Simulation summary

compound	space group	functional	volume [Å³ per atom]
AlB6N7	Fmm2	GFN1-xTB (tight binding)	10